Simulation summary

crystal; space group; system; method; result
monoclinic In2Al5As4Sb3; Cm, monoclinic; neutral indium-site vacancy (next to 3 As and 1 Sb), 42-atom supercell; PBEsol; calculated energy of the lowest unoccupied state relative to the highest occupied state 0.000 eV
Fe5Sn; C2/m; (110) surface, 14.2 Å film; r2SCAN; "⟨dNN⟩ 2.470 angstrom; separation of the film's two opposite outermost atomic planes 13.02 angstrom; closest atom–atom distance 2.361 angstrom"